Relaxed structures from a DFT study of the aqueous cleavage of the Ta-O bond of TaO(OH)2-OTaO(OH)2 (a cluster model of Ta2O5) by acid hydrolysis with H3O⁺; 2 further explicit waters, hydrolysis

They can include metastable forms and fragments. Learned potentials proposed many of the starting structures.

The reactants' complex (11 H, 10 O and 2 Ta atoms, charge +1, singlet), relaxed in B3LYP-D4 in a continuum of water:
23
pbc="F F F"
O 2.251 -0.106 0.614
Ta 1.194 -1.59 -0.128
O 1.667 -2.297 -1.849
O 2.212 -2.869 0.833
O 0.064 -0.171 -0.869
Ta -1.083 1.354 -0.652
O -2.127 2.644 0.315
O -2.419 0.888 -1.947
O -0.075 2.604 -1.701
O 0.342 1.698 1.054
O -0.467 -2.189 0.739
O -2.02 -0.054 0.81
H 1.311 -1.909 -2.665
H 2.608 -3.347 1.571
H -2.305 0.251 -2.669
H 0.693 2.378 -2.249
H -2.328 2.806 1.248
H 0.568 2.61 1.297
H 1.183 1.167 1.002
H 2.963 -0.319 1.237
H -0.419 -2.902 1.395
H -1.532 -0.918 0.928
H -2.282 0.271 1.686

The reactants' complex (11 H, 10 O and 2 Ta atoms, charge +1, singlet), relaxed in B3LYP-D4 in a continuum of water:
23
pbc="F F F"
O -0.878 -3.064 0.67
Ta 0.365 -1.807 -0.05
O 0.67 -0.775 1.881
O 1.978 -2.707 0.515
O -0.828 -0.302 -0.232
Ta -1.199 1.611 -0.169
O -0.77 1.421 1.746
O -3.018 1.423 -0.756
O -1.302 3.5 0.005
O 0.224 1.752 -1.519
O 0.285 -2.475 -1.85
O 1.804 -0.275 -0.827
H 1.537 -0.734 2.314
H 0.208 0.108 1.99
H -3.385 0.548 -0.962
H -1.037 4.403 0.218
H -0.694 2.221 2.289
H 2.716 -2.424 1.073
H 0.528 2.637 -1.773
H -1.845 -2.983 0.665
H 0.705 -2.067 -2.623
H 2.554 -0.545 -1.379
H 1.383 0.534 -1.228
